{"compound": "Bi2S3", "system": "sheet", "method": "LDA", "lowest zone-center optical phonon frequency (negative if imaginary) [cm^-1]": 43.64}
{"compound": "rhombohedral PbZnSeTe", "space_group": "No. 160", "method": "GGA-PBEsol", "lowest zone-center optical phonon frequency (negative if imaginary) [cm^-1]": 34.65}
{"compound": "tetragonal tungstic oxide", "space_group": "No. 129", "method": "LDA", "lowest zone-center optical phonon frequency (negative if imaginary) [cm^-1]": -153.6}
{"compound": "cubic potassium germanium iodide", "method": "PET-OMat-S (machine-learned potential)", "lowest zone-center optical phonon frequency (negative if imaginary) [cm^-1]": -101.2}
{"compound": "hexagonal lithium phosphide", "system": "(0001) in-plane biaxial strain of +3%", "method": "CHGNet 0.3.0 (machine-learned potential)", "lowest zone-center optical phonon frequency (negative if imaginary) [cm^-1]": 124.1}
{"compound": "platinum(IV) oxide", "system": "2D slab, in-plane ε_xx = ε_yy = +0.8%", "method": "MACE-MPA-0+D3(BJ) (machine-learned potential)", "lowest zone-center optical phonon frequency (negative if imaginary) [cm^-1]": 457.0}
{"compound": "trigonal ordered Cd₀.₅Zn₀.₅Se", "space_group": "No. 156", "system": "with the lattice vectors of CdZnS₂", "method": "GGA-PBE", "lowest zone-center optical phonon frequency (negative if imaginary) [cm^-1]": 19.01}
{"compound": "trigonal ordered Ge₀.₁₂₅Si₀.₈₇₅C", "space_group": "No. 156", "method": "GGA-PBE", "lowest zone-center optical phonon frequency (negative if imaginary) [cm^-1]": 97.95, "average high-frequency dielectric constant": 7.229, "directionally averaged long-wavelength refractive index": 2.689, "optical birefringence (extraordinary minus ordinary)": 0.062}
{"compound": "Y2O3", "space_group": "P-3m1", "system": "on the lattice of La2O3", "method": "GGA-PBEsol", "lowest zone-center optical phonon frequency (negative if imaginary) [cm^-1]": -71.55, "average high-frequency dielectric constant": 4.498, "directionally averaged long-wavelength refractive index": 2.121, "optical birefringence (extraordinary minus ordinary)": -0.008, "experiment": "unstrained Y2O3 (Ia-3): electronic permittivity 3.64, refractive index 1.859 (at 4000 nm, 295 K)"}
{"compound": "rhombohedral Fe₃AlO₆", "space_group": "No. 146", "method": "PET-OMat-S (machine-learned potential)", "lowest zone-center optical phonon frequency (negative if imaginary) [cm^-1]": 180.5}
{"compound": "CoNiSi4", "space_group": "P4/mmm", "system": "+2% biaxial strain in the (001) plane, other dimensions held", "method": "GFN1-xTB (tight binding)", "lowest zone-center optical phonon frequency (negative if imaginary) [cm^-1]": -61.63}
{"compound": "cubic PbSrHf₂O₆", "space_group": "No. 225", "method": "SevenNet-0 (machine-learned potential)", "lowest zone-center optical phonon frequency (negative if imaginary) [cm^-1]": -158.5}
{"compound": "Al2PAs", "space_group": "Pm", "system": "on the lattice of Ga2PAs", "method": "GGA-PBEsol", "lowest zone-center optical phonon frequency (negative if imaginary) [cm^-1]": 67.56}
{"compound": "tetragonal NdYAu₂Bi₄", "space_group": "No. 99", "method": "MACE-MPA-0 (machine-learned potential)", "lowest zone-center optical phonon frequency (negative if imaginary) [cm^-1]": 19.03}
{"compound": "cubic Li₂PdCd", "space_group": "No. 225", "method": "LDA", "lowest zone-center optical phonon frequency (negative if imaginary) [cm^-1]": 104.1}
{"compound": "vacancy-ordered double perovskite cesium zirconium iodide", "system": "(001) in-plane biaxial strain of -0.8%", "method": "GGA-PBEsol", "lowest zone-center optical phonon frequency (negative if imaginary) [cm^-1]": 10.47, "average high-frequency dielectric constant": 4.860, "directionally averaged long-wavelength refractive index": 2.204}
{"compound": "orthorhombic CSi₂O₆", "space_group": "No. 21", "method": "MACE-MPA-0 (machine-learned potential)", "lowest zone-center optical phonon frequency (negative if imaginary) [cm^-1]": -158.4}
{"compound": "SrBaNb2O6", "space_group": "Fm-3m", "method": "MACE-MPA-0 (machine-learned potential)", "lowest zone-center optical phonon frequency (negative if imaginary) [cm^-1]": -51.08}
{"compound": "tetragonal AlSnTe₂", "space_group": "No. 123", "system": "with the lattice vectors of InSnTe₂", "method": "PET-OMat-S (machine-learned potential)", "lowest zone-center optical phonon frequency (negative if imaginary) [cm^-1]": -74.17}
{"compound": "monoclinic gallium(II) selenide", "space_group": "No. 12", "method": "PET-MAD-S 1.6+D3(BJ) (machine-learned potential)", "lowest zone-center optical phonon frequency (negative if imaginary) [cm^-1]": 100.5}
{"compound": "monoclinic Ag₂AsO₃F", "space_group": "No. 15", "method": "SevenNet-0 (machine-learned potential)", "lowest zone-center optical phonon frequency (negative if imaginary) [cm^-1]": 16.91}
{"compound": "fluorite-type lutetium dihydride", "space_group": "No. 225", "system": "ε_biax = -3% in the (001) plane, all other strains zero", "method": "PET-OMat-S (machine-learned potential)", "lowest zone-center optical phonon frequency (negative if imaginary) [cm^-1]": 1056}
{"compound": "GeC", "space_group": "P63/mmc", "system": "at 0.5 GPa", "method": "MACE-MPA-0+D3(BJ) (machine-learned potential)", "lowest zone-center optical phonon frequency (negative if imaginary) [cm^-1]": -79.48}
{"compound": "CaF2-type PtGa₂", "method": "RPBE", "lowest zone-center optical phonon frequency (negative if imaginary) [cm^-1]": 146.1}